First-principles data

Within DFT (PBEsol), the band of the bend of OH bonded to Si and Zn (one mode per cell) at the reacting site before the step Zn-O-H* + HfCl4 → Zn-O-HfCl3* + HCl (earlier: ZnMe2 binds at O-H and loses Me as CH4, then H2O replaces the grafted group's Me with OH, releasing CH4) on low-cristobalite SiO₂(101) (single-silanol coverage: 4.9 nm⁻²) (supercell cross-section 1.6 nm²) (remark: not checked against measurements; rough, from few k-points) is found to have an in-plane infrared intensity Ix + Iy per cell of 87 km/mol.